Within HSE06, an As atom occupying a Sn lattice site (As_{Sn}) in hexagonal Sc3RuCo2Sn3 (space group P-62m) (1/9 substitution) is found to have a density of states within about 0.4 eV of the Fermi energy of 0.280 states/eV per atom, a spin polarisation of the electronic states near the Fermi level of -4.79 %, a total magnetic moment per cell of 7.056 μ_B and a largest atomic spin magnetic moment of 1.801 μ_B.

Within PBEsol, antiperovskite tetramanganese nitride (space group Pm-3m) (remark: doubtful) is found to have a net magnetic moment μ of 0.29 μB/atom. Measurements on it find a saturation moment per atom of 0.24 μB (0 K, magnetization).

The neutral Au vacancy (V_{Au}) in orthorhombic Sr2Au (space group Pnnm) (supercell size: 24 atoms, chemical potential limit: Au-rich) was studied in PBEsol, where its defect formation enthalpy ΔH_f equals 1.52 eV.

BaSrLa2CoTe2O12 (space group R3) was studied in r2SCAN, where its effective mass of electrons equals 4.59 mₑ.

Within r2SCAN, a neutral O interstitial in V2W (space group I4/mmm) (27-atom cell, V-rich) is found to have a defect formation enthalpy ΔH_f of -2.98 eV.

tetragonal Zr2AuZn(110) (space group P4/mmm) (4.4 Å thick layer) was studied in r2SCAN+SOC, where its computed band gap equals 0.00 eV.

Within HSE06, orthorhombic Sr3In2P4(001) (space group Pnnm) (4.3 Å thick layer) is found to have a computed band gap of 1.56 eV.

Within r2SCAN, the (100) surface of K2CuVSe4 (space group Fddd) (4.2 Å film) is found to have a largest atomic spin magnetic moment of 2.461 μ_B.